DFT results

[LAK ΔSCF on r2SCAN geometries] amorphous In-Ga-Zn-O (In:Ga:Zn = 1:3:2), Zn atom (neighbours O at 1.94, 1.94, 1.98 and 2.07 Å; nearest metal Ga at 2.97 Å; 2.38 Å from the defect) at interstitial H (charge +1; as a hydroxyl; nearest metals Zn at 2.4 Å, Zn at 2.5 Å, In at 2.6 Å, Zn at 2.7 Å and Zn at 3.0 Å) (remark: not checked against measurements; a learned potential made the glass; without the cell's charged background, about 0.2 eV higher per unit of positive charge): core-electron binding energy shift ΔCEBE of Zn 2p from the Zn mean in the defect-free film = -0.01 eV
[transition-state theory on optB88-vdW//r2SCAN+rVV10] bare ruthenium(0001), reaction MeSH → CH3S* + H* (MeSH = methanethiol), in-plane cell area 1.01 nm², pressure of the gas 10 Pa (remark: r2SCAN+rVV10 missed its lab check on sticking probabilities; with estimated vibrations): log10 of the surface reaction rate constant relative to the adsorbed state, k in s⁻¹, T = 250 °C = 10.8
[PBE0-D3(BJ)/SMD//B3LYP-D4] Si–N bond cleavage by F⁻ in the silicon nitride cluster model Si(OH)₃-NH₂ in aqueous solution, 3 additional explicit H₂O, etchant at 1 mol L⁻¹, associative reaction path (remark: this method missed its lab check): G_rel of the reactant complex (RC) at 25 °C, with the infinitely separated reactants set to zero = 10.8 kJ mol⁻¹, activation free energy from the separated reactants to the first transition state (Si–F bond formation) at 25 °C = 41.6 kJ mol⁻¹, relative Gibbs energy of intermediate 1 (adduct, 25 °C, separated reactants = 0) = 32.6 kJ mol⁻¹, G(TS2) − G(separated reactants) for H transfer at 25 °C = 40.6 kJ mol⁻¹, free energy of intermediate 2 (an adduct) with respect to the isolated reactants at 25 °C = 25.1 kJ mol⁻¹, Gibbs free energy change at 25 °C from the isolated reactants to the third transition state (transfer of hydrogen) = 26.3 kJ mol⁻¹
[B2GP-PLYP-D3(BJ)//ωB97X-D3(BJ)] gaseous IrF(NH2)⁺, triplet, cation of: amidofluoroiridium (remark: the singlet is spin-contaminated, so the true gap is probably about twice this; spin-contaminated): singlet–triplet splitting ΔEST (singlet minus triplet, no ZPE) = -0.01 eV
[r2SCAN on r2SCAN+rVV10 geometries] amorphous HfO2 with 6.7 OH per nm², Cl atom (in Cl3Si; bonded to Si; one of 3 alike) of reacted SiCl4 (split into Cl3Si (on O) and Cl (on Hf)), coverage 0.84 per nm² (remark: one small patch, and a learned potential made the glass; other products may be lower): ground-state q_Bader(Cl) = -0.76 e, Bader charge of Cl with the core hole (hole charge included) = 0.03 e, adsorbate's uptake of Bader electrons in response to core ionisation (overstates the charge transfer) = 0.13, initial-state ΔBE(Cl 2p3/2) range across like atoms (max − min) = 0.11 eV
[r2SCAN+rVV10] amorphous SiO₂ (4.1 OH/nm²), etch step (*O)2SiF(OH) + HCl(g) → (*O)2SiClF + H2O(g) (HCl replacing OH), initial bond lengths at one Si site: Si–F 1.59 Å, Si–O 1.59, 1.61, 1.63 Å, cell area 1.45 nm² (remark: one patch of a glass that a learned potential made; one site of one small amorphous model; the reference surface relaxed to a lower form; the surface is metastable, as it has a lower form): d(Si–Cl) of the new bond in the product = 2.02 Å
[harmonic transition-state theory on rev-vdW-DF2] the reaction HCOOH* → COOH* + H* on Ir(111) precovered with 11.6 F per nm², 1.03 nm² cell (remark: this method missed its lab check on clean surfaces' barriers; any barrier to entering the layer is left out): log10 of the reactive sticking probability at 300 °C, assuming no blocking by the layer = 0.0
[PBE0-D3(BJ)] the gas-phase reaction SiH3(OMe) → SiH2 + MeOH: imaginary frequency of the transition state (absolute value) = 1522 cm⁻¹, internuclear distance of the partially broken Si-H bond in the activated complex = 1.625 Å, internuclear distance of the partially broken Si-O bond in the activated complex = 1.870 Å, TS O-H bond distance (bond being made) = 1.258 Å